compound; symmetry; method; wavenumber of the lowest-lying optical phonon at the Brillouin zone centre (negative if imaginary) [cm-1]
intermetallic CoRu; P4/mmm; PBEsol; 176.3